- Ru(CO)* → Ru* + CO* on the Ru(10-11) surface: r2SCAN+rVV10//rev-vdW-DF2 (remark: the same calculation in rev-vdW-DF2 missed its lab check) reaction barrier measured from the adsorbed reactant 0.20 eV
- surface reaction MoOCl_ads → MoCl_ads + O_ads on single-crystal Mo(111): r2SCAN+rVV10//rev-vdW-DF2 (remark: the same calculation in rev-vdW-DF2 missed its lab check) reaction barrier measured from the adsorbed reactant 0.86 eV